First-principles data

LAK on r²SCAN geometries predicts that a Zn atom (with a share of the trapped electrons; neighbours O at 1.95, 1.99 and 2.11 Å; nearest metal Zn at 2.52 Å; 2.46 Å from the defect) at an O vacancy holding one H (charge -1; as H on metal; the missing O was bonded to 1 Ga and 3 Zn; nearest metals Zn at 2.0 Å, Ga at 2.2 Å, Zn at 2.5 Å, Zn at 2.5 Å and Zn at 2.7 Å) in low-density amorphous InGaZnO4 (5.53 g/cm³) (remark: such values missed their lab check; a learned potential made the glass; it may ionize in a larger cell; metals trap two of the electrons, and in HSE06 such forms are almost never as stable as charge +1) has a ⁶⁷Zn NQCC (C_Q) of 31.6 MHz and a quadrupolar asymmetry of 0.35.
r2SCAN predicts that a Zn atom (bonded to 5 O at 2.01 to 2.15 Å) in amorphous In-Zn oxide (In:Zn = 1:3) (defect-free, quenched sample 1) (remark: such values missed their lab check; a learned potential made the glass) has a ⁶⁷Zn NQCC (C_Q) of 10.8 MHz and a quadrupolar asymmetry of 0.51.